Calculated properties

r2SCAN + SOC gives NbO2 (C2/m, #12) (remark: The undoped crystal's own electrons and holes change the coefficient by 10 μV/K or more up to 10²¹ per cm³ at 300 K, up to 10²¹ at 600 K and up to 10²¹ at 900 K, and the second set's often at heavier doping and lower temperature too. Those values, of which some even have their sign reversed, hang on the overlap, and on giving electrons and holes the same relaxation time. r2SCAN can close a real gap. HSE06 gives these bands a gap of 0.33 eV) an intrinsic S(300 K) along the σ_max axis of -39 μV/K, an intrinsic S(600 K) along the σ_max axis of -62 μV/K, an intrinsic S(900 K) along the σ_max axis of -74 μV/K, a Seebeck coeff. (intrinsic, 2nd most conductive direction, 300 K) of 40 μV/K, a Seebeck coeff. (intrinsic, 2nd most conductive direction, 600 K) of 14 μV/K and a Seebeck coeff. (intrinsic, 2nd most conductive direction, 900 K) of -3 μV/K.